Task: estimate the r²SCAN result for BaTiNb2O8 [P-3m1] (+3% uniaxial strain along [11-20], other dimensions held).
Answer: average distance from each atom to its closest neighbor 1.928 Å, shortest center-to-vertex distance in the Ti coordination polyhedron 1.950 Å and d_max from Ti to its first coordination shell 1.965 Å

Task: estimate the r²SCAN result for V3Ru [Pm-3n] (with the lattice vectors of V3Co).
Answer: average distance from each atom to its closest neighbor 2.376 Å and average of the 12 shortest interatomic distances from the Ru site 2.580 Å

Q: What does HSE give for Li3LaSb2 [P-3m1] (with the lattice vectors of Li3LaBi2)?
A: The average distance from each atom to its closest neighbor is 2.928 Å and the average of the 10 shortest interatomic distances from the Sb site is 3.128 Å.

Q: What does r²SCAN give for Ti4Ta4CrMo [P-1] (under biaxial strain of -3.6% in the (001) plane, other dimensions fixed)?
A: The average distance from each atom to its closest neighbor is 2.593 Å, the shortest center-to-vertex distance in the Ti coordination polyhedron is 2.572 Å and the d_max from Ti to its first coordination shell is 3.325 Å.

Q: What does r²SCAN give for Si5CGe4 [I-4m2] (sheared by +1.2% between the [110] and [001] axes)?
A: The average distance from each atom to its closest neighbor is 2.274 Å, the shortest center-to-vertex distance in the Si coordination polyhedron is 2.101 Å and the d_max from Si to its first coordination shell is 2.361 Å.

Task: estimate the r²SCAN result for Ag3AsO4 [P-43n] (+3% biaxial strain in the (001) plane, other dimensions held).
Answer: average distance from each atom to its closest neighbor 1.967 Å, shortest center-to-vertex distance in the Ag coordination polyhedron 2.372 Å and d_max from Ag to its first coordination shell 2.478 Å

Q: What does GGA-PBEsol give for ZnBr3 [C2] (with the lattice vectors of CdBr3)?
A: The average distance from each atom to its closest neighbor is 2.430 Å and the average of the 4 shortest interatomic distances from the Zn site is 2.417 Å.

Q: What does HSE give for Mg2PbGePAs3 [P1] (with the lattice vectors of Mg2SnPbPAs3)?
A: The average distance from each atom to its closest neighbor is 2.507 Å and the average of the 4 shortest interatomic distances from the Ge site is 2.452 Å.

Task: estimate the r²SCAN result for ordered Sc0.4In0.2Al0.4N [R-3m] (under biaxial strain of -3.6% in the (0001) plane, other dimensions fixed).
Answer: average distance from each atom to its closest neighbor 2.100 Å, shortest center-to-vertex distance in the In coordination polyhedron 2.247 Å and d_max from In to its first coordination shell 2.247 Å

Task: estimate the r²SCAN result for SrOs2O6 [P-31m] (under biaxial strain of +1.5% in the (0001) plane, other dimensions fixed).
Answer: average distance from each atom to its closest neighbor 2.026 Å, shortest center-to-vertex distance in the Os coordination polyhedron 1.957 Å and d_max from Os to its first coordination shell 1.957 Å

Task: estimate the r²SCAN result for YPdHgGe2 [I-4m2] (on the lattice of YPdZnGe2).
Answer: average distance from each atom to its closest neighbor 2.569 Å and average of the 4 shortest interatomic distances from the Hg site 2.552 Å

Task: estimate the r²SCAN result for NbNi2Si2 [I4/mmm] (with the lattice vectors of ZrNi2Si2).
Answer: average distance from each atom to its closest neighbor 2.381 Å and average of the 16 shortest interatomic distances from the Nb site 2.975 Å

Q: What does r²SCAN give for LaScS2 [P4/mmm] (with the lattice vectors of LaYS2)?
A: The average distance from each atom to its closest neighbor is 2.858 Å and the average of the 6 shortest interatomic distances from the Sc site is 2.862 Å.

Task: estimate the r²SCAN result for Pd4Mo [R-3m] (with the lattice vectors of Ta4Mo).
Answer: average distance from each atom to its closest neighbor 2.768 Å and mean radius of the first coordination shell around the palladium site 2.948 Å

Q: What does r²SCAN give for ordered Ga0.4Al0.6P0.8As0.2 [Imm2] (under biaxial strain of +2.4% in the (010) plane, other dimensions fixed)?
A: The average distance from each atom to its closest neighbor is 2.410 Å, the shortest center-to-vertex distance in the As coordination polyhedron is 2.461 Å and the d_max from As to its first coordination shell is 2.478 Å.

Task: estimate the r²SCAN result for GaSb (under biaxial strain of +2% in the (001) plane, other dimensions fixed).
Answer: average distance from each atom to its closest neighbor 2.691 Å, shortest center-to-vertex distance in the Ga coordination polyhedron 2.691 Å and d_max from Ga to its first coordination shell 2.691 Å

Q: What does r²SCAN give for ScSbO4 [Cmmm] ([010] axis strained by +1.6%, remaining dimensions unchanged)?
A: The average distance from each atom to its closest neighbor is 2.000 Å, the shortest center-to-vertex distance in the Sb coordination polyhedron is 1.951 Å and the d_max from Sb to its first coordination shell is 2.037 Å.

Q: What does r²SCAN give for TaPd2 [Immm] (under biaxial strain of -2.25% in the (100) plane, other dimensions fixed)?
A: The average distance from each atom to its closest neighbor is 2.731 Å, the shortest center-to-vertex distance in the Ta coordination polyhedron is 2.731 Å and the d_max from Ta to its first coordination shell is 2.874 Å.

Q: What does r²SCAN give for SnSiO4 [Cmmm] (+1.5% shear strain between [001] and [010])?
A: The average distance from each atom to its closest neighbor is 1.830 Å, the shortest center-to-vertex distance in the Si coordination polyhedron is 1.753 Å and the d_max from Si to its first coordination shell is 1.878 Å.

Task: estimate the r²SCAN result for Rb5AuI4 [I4/mmm] (under biaxial strain of +1.5% in the (001) plane, other dimensions fixed).
Answer: average distance from each atom to its closest neighbor 3.630 Å, shortest center-to-vertex distance in the I coordination polyhedron 3.626 Å and d_max from I to its first coordination shell 3.730 Å

Task: estimate the r²SCAN result for MgV2S6 [C2/m] (+3% biaxial strain in the (001) plane, other dimensions held).
Answer: average distance from each atom to its closest neighbor 2.204 Å, shortest center-to-vertex distance in the S coordination polyhedron 2.070 Å and d_max from S to its first coordination shell 2.762 Å

Task: estimate the r²SCAN result for SrAuSb [P-6m2] ([11-20] axis strained by +1.6%, remaining dimensions unchanged).
Answer: average distance from each atom to its closest neighbor 2.982 Å, shortest center-to-vertex distance in the Au coordination polyhedron 2.734 Å and d_max from Au to its first coordination shell 2.745 Å

Task: estimate the r²SCAN result for In3Ga3P4Sb2 [P3m1] (sheared by +3% between the [11-20] and [1-100] axes).
Answer: average distance from each atom to its closest neighbor 2.490 Å, shortest center-to-vertex distance in the Ga coordination polyhedron 2.357 Å and d_max from Ga to its first coordination shell 2.654 Å

Task: estimate the r2SCAN+rVV10 result for ZrRuBr6 [P31m] (with the lattice vectors of ZrRuI6).
Answer: average distance from each atom to its closest neighbor 2.569 Å and average of the 2 shortest interatomic distances from the Br site 2.611 Å

Task: estimate the GGA-PBEsol result for P2Se5 [Fdd2] (on the lattice of As2Se5).
Answer: average distance from each atom to its closest neighbor 2.298 Å and average of the 3 shortest interatomic distances from the P site 2.300 Å

Task: estimate the r²SCAN result for cubic perovskite RbTaO3 (with the lattice vectors of KTaO3).
Answer: average distance from each atom to its closest neighbor 2.160 Å and average of the 12 shortest interatomic distances from the Rb site 2.821 Å

Task: estimate the r2SCAN+rVV10 result for Mo2TiTe6 [R-3] (with the lattice vectors of Hf2TiTe6).
Answer: average distance from each atom to its closest neighbor 2.802 Å and average of the 6 shortest interatomic distances from the Mo site 2.803 Å

Task: estimate the HSE result for KLaSn2O6 [Imm2] (with the lattice vectors of KLaTi2O6).
Answer: average distance from each atom to its closest neighbor 2.057 Å and average of the 6 shortest interatomic distances from the Sn site 1.982 Å

Task: estimate the r²SCAN result for Zr2PtPd [Cmmm] (with the lattice vectors of Ti2PtPd).
Answer: average distance from each atom to its closest neighbor 2.770 Å and average of the 12 shortest interatomic distances from the Zr site 2.786 Å

Task: estimate the r²SCAN result for TaCuAl [P-62m] (with the lattice vectors of TaIrAl).
Answer: average distance from each atom to its closest neighbor 2.667 Å and average of the 11 shortest interatomic distances from the Cu site 2.743 Å

Task: estimate the r²SCAN result for ordered CaS0.5Se0.5 [R-3m] ([0001] axis strained by +1.5%, remaining dimensions unchanged).
Answer: average distance from each atom to its closest neighbor 2.909 Å, shortest center-to-vertex distance in the Ca coordination polyhedron 2.892 Å and d_max from Ca to its first coordination shell 2.961 Å

Q: What does r²SCAN give for zincblende BN (under biaxial strain of +2.4% in the (110) plane, other dimensions fixed)?
A: The average distance from each atom to its closest neighbor is 1.576 Å, the shortest center-to-vertex distance in the B coordination polyhedron is 1.576 Å and the d_max from B to its first coordination shell is 1.603 Å.